| Formula | Method | Remark | Result |
|---|---|---|---|
| crystalline HfC/ZrO2, interfacial oxygen 4.5 nm⁻² | r²SCAN | a learned potential made the glass | vacuum work function of the electrode cleaved from the insulator 5.051 eV |
| largely disordered Zr3Sr/Al2O3, interfacial oxygen 2 nm⁻² | r²SCAN | a learned potential made the glass | vacuum work function of the electrode cleaved from the insulator 2.842 eV; unrelaxed Wad 3.099 J/m² |